Computed values

At the HSE level, Cs3GaF6 in C2/m shows a calculated VBM–CBM gap of 8.28 eV.